formula, symmetry, system, theory, result
monoclinic Y2MgGeO6, #14, -, HSE06 hybrid DFT, formation energy -3.0 eV atom⁻¹
Bi14GeTcAs8S12, P3m1, -, r²SCAN+rVV10, formation energy -0.2 eV atom⁻¹
Ti7MoN8, Fm-3m, (100) surface, the study of adsorption in BEEF-vdW (on RPBE's structures), BEEF-vdW ensemble uncertainty in the Cl adsorption energy 0.21 eV
hexagonal Zr2GaN, #194, neutral Vac_{N} center, r2SCAN meta-GGA, change in total supercell magnetisation on introducing a vacancy 0.00 μ_B